Calculated properties

Task: estimate the GGA-PBE result for Hf-site vanadium in ordered Hf0.5Ti0.5Si [P2_1/m] (sublattice concentration 1/8).
Answer: substitution energy 1.03 eV